Calculated properties

1. Sc3MgHf in P21/m: r2SCAN mean Bader charge on scandium atoms 0.58 e, mean Bader charge on magnesium atoms 0.72 e, mean Bader charge on hafnium atoms -2.47 e
2. SnAu9Ca2 in R-3m, rhombohedral: r2SCAN mean Bader charge on calcium atoms 1.46 e, mean Bader charge on gold atoms -0.37 e, mean Bader charge on tin atoms 0.44 e
3. AsOF in P21/c: r2SCAN+rVV10 mean Bader charge on arsenic atoms 1.93 e, mean Bader charge on oxygen atoms -1.21 e, mean Bader charge on fluorine atoms -0.72 e
4. W3CrS8 in P-6m2, hexagonal: r2SCAN+rVV10 mean Bader charge on chromium atoms 1.30 e, mean Bader charge on tungsten atoms 1.45 e, mean Bader charge on sulfur atoms -0.71 e